First-principles data

A neutral V_Cu center in a sheet of cupric bromide (CuBr₂) (36-site supercell) was studied in PBE+D3(BJ) (remark: doubtful: the cells may be in different spin or electronic states, so their differences needn't come from the stated change), where its DOS within ~0.4 eV of EF equals 0.781 states/eV per atom.

Within PBEsol, a Ti_Mn center in orthorhombic MnAl₆ (sublattice concentration 1/4) is found to have a lattice constant a of 7.581 Å, a b-axis length of 6.474 Å, a c of 8.876 Å, an average distance from the dopant site to its 10 nearest neighbors of 2.642 Å and a volume change per atom of 3.586 %.

MgMn4O6 (P-1) was studied in r2SCAN, where its theoretical max. energy gap near EF equals 0.808 eV and its theoretical E_LUMO − E_HOMO equals 0.808 eV.

Within r2SCAN, a Ge_Sn center in A15 Zr₃Sn (doped with 25% germanium) is found to have a lattice constant a of 5.598 Å, an average distance from the dopant site to its 12 nearest neighbors of 3.050 Å and a volume change per atom of -2.032 %.

Within PBE, Cd₄S₂TeSe (#121) is found to have a theoretical max. energy gap near EF of 0.698 eV and a theoretical E_LUMO − E_HOMO of 0.698 eV.

A neutral V_In center in AlInO₃ (#155) (supercell size: 40 atoms, reference: pure elements) was studied in MACE-MPA-0+D3(BJ) (machine-learned potential), where its defect formation energy equals 6.9 eV.

Within PBE, CdHg₃Sb₄S₈Cl₄ (#6) is found to have a mean atomic volume of 25 Å^3/atom.

A neutral Te vacancy (6-fold site) in PbGe2SeTe2 (P3m1) (24-atom cell) was studied in r2SCAN, where its average outward relaxation of the first-neighbor shell around the defect equals -0.204 Å and its largest displacement magnitude among host-lattice atoms equals 1.147 Å.